Computed values

Crystal; Space group; Case; Theory; ⟨d(Cl–W)⟩ over 3 W neighbors of the defect Cl [Å]
2H-WSe2; P6_3/mmc; chlorine-vacancy pair (Cl_Se–V_Se), 2H polytype, lattice fixed to experiment, defect charge -1, point group Cs; hybrid DFT (HSE06); 2.417